Nb(110) with 3.3×10¹⁴ cm⁻² Br adsorbed on the terrace, etch step *NbBr2 + *Br → NbBr3(g) (the Nb is an adatom, and takes Br from the terrace), 1.23 nm² surface cell
functional: RPBE//r²SCAN+rVV10
remark: not checked against measurements; the open-shell product is less sure
reaction energy to the separated products: 3.56 eV
E_des of the gaseous product: 3.35 eV

a-InGaZnO (In:Ga:Zn = 1:3:2), O atom (bonded to 1 In and 2 Ga; 3.11 Å from the defect) at an O vacancy (charge 0; the missing O was bonded to 2 Ga and 1 Zn; nearest metals Ga at 1.6 Å, Ga at 1.7 Å, Zn at 1.8 Å, Ga at 3.7 Å and Zn at 3.9 Å)
functional: LAK on r²SCAN geometries
remark: such values missed their lab check; a learned potential made the glass
C_Q (e²qQ/h) of ¹⁷O: 4.27 MHz

formation of IrH(NH2)Cl(CO)2 from IrCl(CO)2 and NH3 by gas-phase oxidative addition
functional: ωB97X-D3(BJ)
net charge on the Ir atom in reactant 1 by Hirshfeld partitioning: 0.11 e
d(N–H) of the reacting bond in the second reactant: 1.01 Å
second-reactant Mayer bond order for the N–H bond that undergoes reaction: 1.00
Hirshfeld charge on N in the second reactant: -0.33 e

gaseous GaBr, name: gallium monobromide
functional: ωB97M-V//ωB97X-D3(BJ)
Ga 4p contribution to the orbital occupied by the extra electron at the optimized anion geometry: 92 %
Br 4p contribution to the orbital occupied by the extra electron at the optimized anion geometry: 5 %
r.m.s. radius of the attached electron's orbital in the geometry-optimised anion: 2.5 Å

isolated neutral H–Re atom pair, collision: head-on, energy: CM frame, electronic state: lowest found
functional: scalar-relativistic r²SCAN
remark: not checked against measurements
turning-point distance for a collision energy of 300 eV: 0.3707 Å
turning-point distance for a collision energy of 1000 eV: 0.2231 Å
turning-point distance for a collision energy of 3000 eV: 0.1294 Å

Te(SiMe3)2 adsorbed on α-cristobalite SiO2(101) with 4.9 single silanols per nm², non-dissociative adsorption, θ = 0.61 nm⁻²
functional: rev-vdW-DF2//r²SCAN+rVV10
remark: the same calculation in r2SCAN+rVV10 missed its lab check
Ead (negative values indicate attraction to the surface): -0.77 eV

a-InGaZnO4 cooled at a rate of 270 × 10¹² K/s, O atom (neighbours Ga at 1.87 Å (which has 4 O), Ga at 1.89 Å (4 O), Ga at 2.04 Å (4 O); 2.21 Å from the defect) at an O vacancy holding two H (charge 0; as two H on metals; the missing O was bonded to 2 In and 2 Ga; nearest metals Ga at 1.8 Å, In at 2.1 Å, Ga at 2.4 Å, In at 2.5 Å and In at 3.6 Å)
functional: r2SCAN
remark: such values missed their lab check; a learned potential made the glass
C_Q (e²qQ/h) of ¹⁷O: 5.66 MHz
ηQ: 0.41

clean Ru(0001) vs. SiOCH modelled as methylated a-SiO2 with 2.8 Si-CH3/nm² and 1.4 OH/nm², initial uptake of bis(ethylcyclopentadienyl)ruthenium after the inhibitor methoxytrimethylsilane (100 Pa; a full layer wherever it stays), precursor gas at 10 Pa
functional: transition-state theory on optB88-vdW//r²SCAN+rVV10 (no better than guessing on published processes)
remark: r2SCAN+rVV10 missed its lab check on sticking probabilities; first steps on ideal surfaces, not a film's selectivity; one patch of a glass that a learned potential made; the slab may have a lower form; this approach missed its lab check on selectivity; uptake on Ru(0001) is rough; uptake on SiOCH may be too high
log10 of the uptake rate ratio of Ru(0001) to SiOCH at 250 °C: 5.2
log10 of the uptake rate ratio of Ru(0001) to SiOCH at 350 °C: 3.5